| Crystal | Space group | Theory | ΔEf [eV/atom] |
|---|---|---|---|
| Be3VN3 | P-6m2 | GGA-PBE | -1.0 |
| Rb2PbCuBr6 | C2/c | r2SCAN+rVV10 | -1.2 |
| ordered CuGa0.5Al0.5Se2 | I-4 | r²SCAN | -0.7 |
| RbAu | F-43m | GGA-PBE | -0.2 |